Calculations on NbNaTe2 (P6_3/mmc) with r²SCAN+rVV10 yield a density of 6.15 g/cm³, an energy above competing phases of -1 meV/atom and a cohesive energy of 3.99 eV/atom. With r²SCAN+U, we obtain for UCo2O6 (P-31m) a bulk modulus of 241 GPa. Calculations on Mn3B (R-3m) with r²SCAN yield a net magnetic moment of 0.00 μB/atom. With vdW-DF-cx, we obtain for NaGeBr3 (R-3) a net magnetic moment of 0.00 μB/atom.